[HSE06] tin(IV) oxide (No. 60): calculated band gap = 3.15 eV; vs observed: SnO2 (rutile, P42/mnm): band gap 3.7 eV (0 K)
[RPBE] (010)-oriented Ni9Co2 surface (No. 63): adsorption energy of H by RPBE = -0.39 eV, adsorption energy of OH by RPBE = -0.18 eV, adsorption energy of H less that of OH by RPBE = -0.21 eV
[r²SCAN] RuRe5N2 (No. 25): formation energy = -0.07 eV/atom
[r²SCAN] AlTi5Sb3 (No. 63): net magnetic moment = 0.00 μB/atom
[r2SCAN+DMFT at 600 K] ReK2O4 (No. 139), double counting: following, kelvin: 600: magnetic ions' share of the states at the poorer edge of the gap by DMFT, taken as 0 if there is no gap or a wide band sets it = 0.00 %
[r²SCAN] (021)-oriented Ta2HfN5 surface (No. 63): surface energy = 0.47 J/m2
[HSE06] Cd6ZnS7HCl (No. 8): calculated band gap = 2.47 eV
[r²SCAN] NbSb (No. 194): bulk modulus = 129 GPa
[r²SCAN] Al6CoNb14C7 (No. 176) (remark: the magnetic order is undecided): net magnetic moment = 0.00 μB/atom
[r²SCAN] KYPt4 (P-3m1): calculated band gap = 0.00 eV
[r²SCAN] BaSi2O2N2 (Pbcn): net magnetic moment = 0.00 μB/atom
[r²SCAN] (0001)-oriented Mo8Sc3N16 surface (No. 194): surface energy = 1.78 J/m2
[r²SCAN] Ta8Ir8Sr15NaO48 (No. 1): density = 8.41 g/cm³, energy above competing phases = 12 meV/atom, cohesive energy = 6.20 eV/atom, states at Fermi level = 0.24 per eV per atom
[HSE06] β-sodium tetrahydridoborate (No. 137): calculated least direct gap = 7.64 eV
[r²SCAN] (10-10)-oriented Sc2GeSe surface (No. 194): surface energy = 0.97 J/m2
[r²SCAN] (010)-oriented zinc silicon diphosphide surface (No. 29), another termination: surface energy = 0.95 J/m2
[r²SCAN] Sn2In5Sc3Zn2O18 (No. 143): binding energy of a hydrogen-like donor = 22.8 meV, orbital radius of a hydrogen-like donor = 21.1 Å, static permittivity that screens a point charge = 14.9
[r2SCAN+rVV10] InBS3 (R-3c): calculated band gap = 0.96 eV
[r²SCAN] (02-21)-oriented Zn9Ir2Ru surface (No. 166): work function = 4.67 eV
[r2SCAN+U] MoTeO6 (No. 15): shear modulus = 94 GPa, Young's modulus = 202 GPa
[r2SCAN+rVV10] CuAlTe2 (I-42d): volume = 27.1 Å³/atom
[r²SCAN] AlIn2Mg4CuAgLiS10 (No. 5): volume = 22.0 Å³/atom
[HSE06] HfBi4PbSr10O24 (No. 2): calculated band gap with spin-orbit coupling = 2.36 eV
[r²SCAN] ZnAg2Si4H3I3 (No. 2): net magnetic moment = 0.00 μB/atom
[r2SCAN+U ΔSCF, scaled to measurement] lanthanum lutetium oxide (No. 148), site: La1: estimated energy of Ce³⁺'s lowest 4f-5d absorption = 1.28 eV
[a learned potential, on slabs that it relaxed and DFT didn't] LiGe4Se (No. 164): mean surface energy of the equilibrium shape, from slabs that a learned potential relaxed and DFT didn't = 0.46 J/m², share of the equilibrium shape on its main form of face, from slabs that a learned potential relaxed and DFT didn't = 67 %, flatness of the equilibrium shape, from slabs that a learned potential relaxed and DFT didn't = 3.93, elongation of the equilibrium shape, from slabs that a learned potential relaxed and DFT didn't = 1, sphericity of the equilibrium shape, from slabs that a learned potential relaxed and DFT didn't = 0.68
[r2SCAN+rVV10] LiCa2YMg2S6 (C2/m), (10-1) surface: surface energy = 0.63 J/m2
[r²SCAN] Tc3C2 (No. 194): net magnetic moment = 0.00 μB/atom
[r²SCAN] BiIrSb (No. 14): formation energy = -0.26 eV/atom
[G0W0 with spin-orbit coupling] MgTlLiNaSbSe4 (No. 160): calculated band gap = 1.16 eV
[r²SCAN] AlAu2O2 (No. 166): volume = 12.5 Å³/atom
[HSE06] Mg2Ge3O8 (R-3m): net magnetic moment = 0.00 μB/atom